compound & space group & theory & calculated band gap [eV] \\
\hline
trigonal Hf$_{2}$PdTe$_{4}$ & P$\bar{3}$m1 & r²SCAN+rVV10 & 0.0 \\